Crystal; Space group; Theory; Formation energy per atom [eV per atom]
titanium tantalum gold boride (Ti2TaAu2B4); P21/m; DFT-r2SCAN; -0.76
Na4B2O5; C2/c; DFT-HSE06; -2.07
FeCoNiGa intermetallic; F-43m; DFT-r2SCAN; -0.26
strontium lanthanum hydride (Sr3LaH9); P4/mmm; DFT-r2SCAN; -0.63
Ni3Ga3Sn; P-3m1; DFT-r2SCAN; -0.29
scandium chromium oxide (Sc6CrO12); R-3; DFT-r2SCAN; -3.33
Rh2ZrSn intermetallic; I4/mmm; DFT-r2SCAN; -0.84
yttrium bismuth telluride (YBi4Te2); R-3m; r2SCAN+D4; -0.59
ordered RbKHg0.75Cd0.25Te; P4mm; r2SCAN+rVV10; -0.86
niobium gallium arsenide (Nb5GaAs2); I4/mcm; DFT-r2SCAN; -0.61
Ce3(PO4)4; P1; r2SCAN+U; -2.99
NaBaTeF; P4/nmm; DFT-r2SCAN; -2.52
Mg9W12(OH)2S24I4Cl12; P3; DFT-r2SCAN; -1.34
KSr7As3Te3; R3; r2SCAN+rVV10; -1.59
TmTcN2; Pnma; DFT-r2SCAN; -1.17
Nb2N3; Ia-3; DFT-r2SCAN; -1.06